Formula & Symmetry & System & Theory & Remark & Result \\
\hline
Hf3VC4 & Pm-3m & - & LAK & - & energy of formation -0.8 eV per atom \\
RhPt2Sn & P4/mmm & +2.4% [110] uniaxial strain, lateral dimensions fixed & r2SCAN meta-GGA & - & density of states within about 0.2 eV of the Fermi level 0.649 states/eV per atom; mean Fermi velocity 2.919 10⁵ m/s; energy relative to the unstrained cell 9.712 meV/atom; uniaxial stress, positive in tension 7.555 GPa \\
BaIrGe3 & Fmm2 & - & TPSS & - & calculated band gap 0.0 eV \\
Ti5MoSi2 & P-4m2 & - & optB86b-vdW & doubtful: it includes the strain energy of another functional's geometry & energy of formation -0.5 eV per atom \\
Sn2SiC & P3m1 & ε_[0001] = -1%, uniaxial & DFT-LDA & - & volume 20 Å³ per atom \\
Hf4N & Pm-3m & ε_[001] = -0.75%, uniaxial & HSE03 & - & density of states within about 0.2 eV of the Fermi level 0.821 states/eV per atom; energy relative to the unstrained cell 0.564 meV/atom; uniaxial stress, positive in tension -1.366 GPa \\
Fe2Co4NiPtB4 & Amm2 & - & DFT (PBEsol) & - & volume 9 Å³ per atom \\
ordered MgTe0.5Se0.5 & P-4m2 & - & HSE06 hybrid DFT & doubtful: it includes the strain energy of another functional's geometry & energy of mixing from MgTe and MgSe in the F-43m structure 21.43 meV/atom \\
InAl4GaN6 & Cm & - & optB88-vdW & doubtful: it includes the strain energy of another functional's geometry & energy of formation -1.3 eV per atom \\
K3AgTe & P63/m & - & r2SCAN meta-GGA & without LO-TO splitting & top optical phonon 216 cm⁻¹ \\
BaAl2S4 & I422 & - & AFQMC & - & cohesive energy 4.781 eV/atom \\
AlTaW4 & Cmmm & - & DFT (PBEsol) & - & energy of formation 0.0 eV per atom \\
SrCaS2 & R-3m & - & r2SCAN meta-GGA & - & bulk modulus 57 GPa \\
MgAl2Se4 & R-3m & - & DD-RSH-CAM & - & calculated band gap 2.5 eV \\
Na2AlGaS3Te & P1 & - & DFT (PBEsol) & - & static permittivity 9 \\
CdHgSe2 & Cm & +1.5% biaxial strain in the (001) plane, other dimensions held & r2SCAN meta-GGA & - & mean distance to the nearest neighbour 2.686 Å; shortest distance from Cd to its first shell of neighbours 2.678 Å; longest distance from Cd to its first shell of neighbours 2.691 Å \\